DFT results

clean (110) surface of molybdenum in comparison with amorphous SiO₂ bearing 4.1 OH per square nanometer, initial uptake of MoCl5 after the inhibitor 1-octanethiol (100 Pa; a layer with a one-molecule gap in each cell wherever it stays), partial pressure of the precursor: 10 Pa by transition-state theory on r2SCAN+rVV10 (no better than guessing on published processes) (remark: this method missed its lab check on sticking probabilities; first steps on ideal surfaces, not a film's selectivity; one patch of a glass that a learned potential made; the limits are for a further step that takes 1 s or no time; the slab has a lower form; this approach missed its lab check on selectivity; uptake on Mo(110) is rough; uptake on SiO2 may be too low) → lower limit of the common logarithm of the Mo(110)-to-SiO₂ uptake-rate ratio at 250 °C -0.3, upper limit of log10(R_Mo(110)/R_SiO₂) for uptake at 250 °C 1.0